With r2SCAN with HSE06 band edges, we obtain for S vacancy in CuBS2 (I-42d) (in the growth that favours it most) (remark: further charges may be stable) an energy of formation for net charge +2 with the electron chemical potential at the VBM of 1.10 eV, an energy of formation for net charge +1 with the electron chemical potential at the VBM of 2.19 eV, an energy of formation for net charge 0 with the electron chemical potential at the VBM of 2.65 eV, an energy of formation for net charge -1 with the electron chemical potential at the VBM of 4.21 eV and an energy of formation for net charge -2 with the electron chemical potential at the VBM of 6.51 eV.
Calculations on BaSrGa (I4mm) with r2SCAN+rVV10 yield a shortest Sr–Ga bond length of 3.31 Å and a shortest Ba–Ga bond length of 3.48 Å.
Calculations on La₆MoO₁₂ (R-3) with r2SCAN yield an energy above the convex hull of 8 meV atom⁻¹, a cohesive energy (E_coh) of 6.77 eV per atom and a density ρ of 6.13 g/cm³.
Calculations on the (10-11) surface of K3Mn2O8 (R-3m) (ending in half a plane of K over K and O) with r2SCAN yield an E_surf of 0.28 J/m2.
With HSE06, we obtain for the (0001) surface of MgRhF₆ (R-3) (top layer Mg, then 3 F, from the bulk band edges) an IP of 11.37 eV.
Calculations on the (0001) surface of BaMg2P2 (P-3m1) (ending in half a plane of Ba over P) with r2SCAN+rVV10 (remark: The ionisation energy lies outside the usual range, so it may be wrong) yield an onset of empty surface states below the bulk CB edge of 0.74 eV and a tensile surface stress τ averaged over in-plane directions of 0.1 N/m.
Calculations on the Sm_Hg defect in CuHg₂AlS₄ (I-4) (2c position, (x, y, z) = (0, 0.5, 0.25)) with HSE06 (remark: 4f levels left out) yield a (+/0) CTL above the VBM of 1.33 eV and a (+/0) CTL below the CBM of 0.00 eV.
With DD-RSH-CAM, we obtain for N vacancy in Al2(CN2)3 (R-3c) (remark: further charges may be stable) a (+/0) CTL above the VBM of 4.94 eV and a (+/0) CTL below the CBM of 0.62 eV.
Calculations on the (001) surface of Rh2WO6 (P42/mnm) (ending in Rh over 2 O) with r2SCAN yield a tensile surface stress τ averaged over in-plane directions of -0.1 N/m.
Calculations on the (0 1 0) surface of InSbS (Cm) (top layer InSbS, then InSbS, from the bulk band edges) with HSE06 yield an IP of 5.23 eV.
With r2SCAN, we obtain for Au and Sn on each other's sites in half-Heusler HoAuSn (charge: 0) a close anti-site pair energy of 2.96 eV.
With r2SCAN, we obtain for the (0 1 0) surface of WRu₆Al₅ (Cmmm) (top layer Ru₂Al₂, then WRu₂Al) a tensile surface stress τ averaged over in-plane directions of 2.3 N/m.
With r2SCAN+rVV10, we obtain for a neutral Mo vacancy in BaMo3Te3 (P63/m) (Mo-rich) a formation energy before relaxation of 0.77 eV and a variation of the total magnetic moment of 0.0 μ_B.
Calculations on Cu on Y's site in Y3CuGeS7 (P63) (in the growth that favours it most) with r2SCAN with HSE06 band edges yield an energy of formation for net charge -2 with the electron chemical potential at the VBM of 4.19 eV, an energy of formation for net charge -3 with the electron chemical potential at the VBM of 7.51 eV and an energy of formation for net charge -4 with the electron chemical potential at the VBM of 9.68 eV.
Calculations on the Bi_Sr defect in SrBiS₂F (P4/nmm) with r2SCAN+rVV10 with HSE06 band edges (remark: further charges may be stable; By its imaginary polar vibration the perfect crystal would distort at 0 K, and these numbers are for the undistorted form) yield a (+/0) CTL above the VBM of 1.22 eV and a (+/0) CTL below the CBM of 0.00 eV.
With r2SCAN, we obtain for the (1 0 0) surface of GdCu (Pm-3m) (top layer Gd, then Cu) a work function Φ of 3.21 eV.